First-principles data

β-Si3N4 (space group P63/m), -2.4% biaxial strain in the (0001) plane, other dimensions held by GFN1-xTB (tight binding) → strain energy per atom 20.40 meV/atom, half-trace of the in-plane stress tensor (compression negative) -12.61 GPa
ordered In₀.₅Ga₀.₅N (space group Cm), +1.6% uniaxial deformation along [100] by PET-OMat-S (machine-learned potential) → strain energy per atom 2.058 meV/atom, uniaxial tensile stress (negative in compression) 2.992 GPa
W6Ag (space group Fmmm), -0.8% biaxial strain in the (100) plane by DFT-PBEsol (remark: doubtful) → strain energy per atom 2.661 meV/atom
Si2GeSn (space group R3m), +1.6% uniaxial strain along [1-100] by DFT-PBEsol → strain energy per atom 1.976 meV/atom, uniaxial tensile stress (negative in compression) 1.739 GPa
Hf₂W₂C₃ (space group R-3m), +0.5% uniaxial deformation along [0001] by PET-OMat-S (machine-learned potential) → strain energy per atom 0.266 meV/atom, uniaxial tensile stress (negative in compression) 1.402 GPa
beta-K₂Hg₃Ge₂S₈, applied [001]–[010] shear of +1.12% by DFT-PBE → strain energy per atom 0.080 meV/atom, shear stress 0.093 GPa
GePb3C3Sn (space group Pmm2), -2.25% uniaxial strain along [100], other dimensions held by MACE-MPA-0 (machine-learned potential) → strain energy per atom 4.213 meV/atom, uniaxial tensile stress (negative in compression) -2.892 GPa
Pb3Ge2Te5 (space group R-3m), -1% biaxial strain in the (10-10) plane by DFT-PBEsol → strain energy per atom 1.786 meV/atom, half-trace of the in-plane stress tensor (compression negative) -0.907 GPa
3R delafossite YCuO₂, +1% uniaxial deformation along [0001] by SevenNet-0 (machine-learned potential) → strain energy per atom 0.965 meV/atom, uniaxial tensile stress (negative in compression) 1.978 GPa
FeCoB (space group Fmmm), (100)-plane biaxial strain: +1.6%, cell clamped out of plane by DFT-PBEsol (remark: doubtful) → strain energy per atom 8.675 meV/atom
B1 indium nitride, under biaxial strain of -0.75% in the (001) plane by DFT-PBE → strain energy per atom 1.273 meV/atom, half-trace of the in-plane stress tensor (compression negative) -2.073 GPa
TaW₆ (space group C2/m), under biaxial strain of -2.4% in the (001) plane by GFN1-xTB (tight binding) → strain energy per atom 32.23 meV/atom, half-trace of the in-plane stress tensor (compression negative) -13.04 GPa